Simulation summary

| Crystal | Space group | System | Theory | Remark | Result |
|---|---|---|---|---|---|
| MgO | Fm-3m | vacancy–Al defect pair (VMg–AlMg), charge +1, spin 1, about C2v symmetry, nucleus: Mg with 6 O at 2.04 to 2.15 Å, 2.15 Å from the atom with the most spin, mean of 4 alike | PBEsol on HSE06 geometries | - | e²qQ/h for ²⁵Mg 1.19 MHz; atomic spin population (Voronoi partitioning) -0.004 electrons |
| β-Ga2O3 | C2/m | Mg on Ga's site next to N on O's site, charge +3, spin 1/2, on the O site with 3 Ga at a mean 1.91 Å and the Ga site with 6 O at a mean 2.00 Å, about C1 symmetry, nucleus: Mg with 5 O at 1.93 to 2.17 Å, part of the defect, 2.62 Å from the atom with the most spin | r²SCAN on HSE06 geometries | the sign means little, as η is near 1 | e²qQ/h for ²⁵Mg -12.2 MHz |
| θ-Al2O3 | C2/m | F on O's site next to Mg on Al's site, charge +1, spin 1/2, on the O site with 3 Al at a mean 1.83 Å and the Al site with 6 O at a mean 1.93 Å, about C1 symmetry, nucleus: Mg with 5 O at 1.93 to 2.10 Å and 1 F at 2.13 Å, part of the defect, 2.1 Å from the atom with the most spin | PBEsol on HSE06 geometries | HSE06, which gave the structure, may spread the hole too far | e²qQ/h for ²⁵Mg -10.1 MHz; atomic spin population (Voronoi partitioning) -0.002 electrons |